First-principles data

At the r²SCAN level, Hf2HgI2Br2 (C2/m) (on the lattice of Ti2HgI2Br2) shows a theoretical lowest direct bandgap of 0.835 eV. At the SCAN+rVV10 level, GaSbO4 (C2/m) shows a theoretical lowest direct bandgap of 2.179 eV. According to r²SCAN, Zn4MgSSe4 (R3m) (at the lattice parameters of CdZn4SSe4) has a theoretical lowest direct bandgap of 1.968 eV. According to AM05, B2ClBr5 (Pm) (pressure: 8 GPa) has a theoretical lowest direct bandgap of 3.058 eV. At the SCAN0 level, ZnNa2SiS2Se2 (Fmm2) (under biaxial strain of +1.2% in the (010) plane) shows a theoretical lowest direct bandgap of 3.461 eV. At the HSE06 level, SrMo2O4 (strontium molybdenum oxide) (I41/amd) shows a theoretical lowest direct bandgap of 2.427 eV, a harmonic average of the effective mass of holes over crystal directions of 1.406 m_e and a largest local magnetic moment (spin contribution) of 1.838 Bohr magnetons. At the HSE06 level, Mg2SnO4 (magnesium tin oxide) (Pbam) shows a theoretical lowest direct bandgap of 4.750 eV. At the mBEEF level, ZnMg4S4Te (I-4) shows a theoretical lowest direct bandgap of 3.693 eV.